DFT results

amorphous HfO2 with 6.7 OH groups/nm², F atom (in CHF2; bonded to C) of reacted CF2 (turned into CHF2 (with H from the slab, on Hf and O)), surface concentration Γ = 0.84 nm⁻² by r²SCAN ΔSCF on r²SCAN+rVV10 geometries (remark: its lab check passed, but had no case like this; one small patch, and a learned potential made the glass; other products may be lower) → F 1s binding energy (referenced to the vacuum level of the adsorbate-free surface, calibrated to one measured line) 691.46 eV